Computed values

With HISS+SOC, we obtain for a (100)-oriented surface of LiAg3Cl4 (I-42m, tetragonal) (14.5-Å-thick slab) a valence band maximum below the vacuum level of 8.69 eV.
Calculations on Sr_La in LaPt2B (P3212, trigonal) (1-in-9 replacement) with r2SCAN meta-GGA yield a mean density of states in a window of roughly ±0.4 eV centred on EF of 0.279 states/eV per atom.
With DFT-LDA, we obtain for a (100)-oriented surface of SrPdAgSi2 (I-4m2, tetragonal) (6.5-Å-thick slab) a calculated energy band gap of 0.00 eV.
With DFT-LDA, we obtain for Mo3Re2S7Te3 (Cm, monoclinic) a mean density of states in a window of roughly ±0.4 eV centred on EF of 0.208 states/eV per atom.
Calculations on Rh_Pb in rock-salt PbTe (1-in-16 replacement) with HLE17 yield a calculated maximum gap around the Fermi energy of 0.299 eV and a calculated ε(lowest unoccupied) − ε(highest occupied) of 0.000 eV. In experiments on undoped PbTe (NaCl type, Fm-3m), the band gap is 0.29 eV (at L).
Calculations on a neutral Sn-on-Ge antisite in Sn3GeSi2 (I-4m2) (30-atom cell) with DFT-LDA yield a calculated maximum gap around the Fermi energy of 0.268 eV and a calculated ε(lowest unoccupied) − ε(highest occupied) of 0.268 eV.
Calculations on SnS2 (I41/amd, tetragonal) with HSE06 hybrid DFT yield a calculated maximum gap around the Fermi energy of 2.013 eV and a calculated ε(lowest unoccupied) − ε(highest occupied) of 2.013 eV. Measurements on SnS2 (P-3m1) find a band gap of 2.31 eV.
With HSE06 hybrid DFT, we obtain for a (110)-oriented surface of Nb2MoZn (P4/mmm, tetragonal) (11.5-Å-thick slab) (remark: doubtful: it includes the strain energy of another functional's geometry) an E_surf of 2.42 J m⁻².